Calculated properties

| Formula | Symmetry | Theory | Re(ε) at 633 nm | Imaginary relative permittivity (2nk) at 633 nm |
|---|---|---|---|---|
| CaPt4Sn2 | P42/mnm | r²SCAN | -4.2 | 20 |